crystal & system & theory & remark & transition level above valence band of Al0.25Ga0.75N (+1/0) [eV] \\
\hline
•N≡Si2Ga dangling bond with an added F, near the interface of Si$_3$N$_4$ on polar-face Al$_{0.25}$Ga$_{0.75}$N & interface 1, a-Si$_3$N$_4$ on the metal face of Al$_{0.25}$Ga$_{0.75}$N(0001), 1.4 Å into the Si$_3$N$_4$ & HISS & one site in one model; a metastable level in HSE06; a lower structure may be missing; a nearby site is lower; a lower state of another sort isn't counted; the carrier is trapped on other atoms nearby; the same calculation in HSE06 missed its lab check & 1.00 \\